DFT results

Sr4Ba3O7 [Immm], chlorine at the oxygen position (Cl_O), 4j site at (0.5, 0, 0.36) / hybrid DFT (HSE06) / trap level E_t − E_v (+1/0) 3.86 eV / trap depth E_c − E_t (+1/0) 0.00 eV
zinc-blende indium(III) phosphide [F-43m], phosphorus self-interstitial (P_i), growth conditions most conducive to defect formation / r2SCAN+rVV10 with HSE06 band edges / formation energy at the VBM for charge state +3 2.00 eV / formation energy at the VBM for charge state +2 2.06 eV / formation energy at the VBM for charge state +1 2.29 eV / formation energy at the VBM for charge state 0 2.99 eV / formation energy at the VBM for charge state -1 4.32 eV / formation energy at the VBM for charge state -2 6.67 eV